Computed values

Within WC, YZrFeGe$_{2}$ (C2/m, No. 12) is found to have a DOS within ~0.2 eV of E$_{F}$ of 0.704 states/eV per atom.
Within SG4, NiAu$_{8}$ (I4/mmm, No. 139) is found to have a DOS within ~0.2 eV of E$_{F}$ of 0.400 states/eV per atom.
Sr$_{3}$Al$_{2}$Ge$_{2}$ (Immm, No. 71) (-2.25% (100) biaxial strain) was studied in r2SCAN meta-GGA, where its DOS within ~0.2 eV of E$_{F}$ equals 0.270 states/eV per atom, its E$_{strain}$ equals 9.988 meV atom⁻¹ and its mean in-plane stress σ$_{∥}$ (positive = tensile) equals -2.485 GPa.
Within DFT (PBEsol), Zr4TiAl3 (Fmmm) is found to have a DOS within ~0.2 eV of E$_{F}$ of 1.088 states/eV per atom, a spin polarisation of the electronic states near the Fermi level of 0.18 % and a largest local spin magnetic moment μ$_{spin}$ of 0.081 μB.
Within OFR2, CdI2-type palladium ditelluride is found to have a DOS within ~0.2 eV of E$_{F}$ of 0.495 states/eV per atom and an average band velocity magnitude at E$_{F}$ of 6.128 10⁵ m/s.
Within DFT-LDA, PdPtSi$_{2}$ (P4mm, No. 99) (under uniaxial strain of -1% in the [100] direction) is found to have a DOS within ~0.2 eV of E$_{F}$ of 0.207 states/eV per atom and an average band velocity magnitude at E$_{F}$ of 7.089 10⁵ m/s.
Within DFT (PBEsol), Ga$_{2}$PAs (P4/mmm, No. 123) is found to have a DOS within ~0.2 eV of E$_{F}$ of 0.475 states/eV per atom and an average band velocity magnitude at E$_{F}$ of 7.726 10⁵ m/s.
Within r2SCAN meta-GGA, lead erbium niobium oxide (Pb2ErNbO6) (Fm-3m) is found to have a DOS within ~0.2 eV of E$_{F}$ of 0.814 states/eV per atom, a spin polarisation of the electronic states near the Fermi level of -99.80 % and a largest local spin magnetic moment μ$_{spin}$ of 2.900 μB.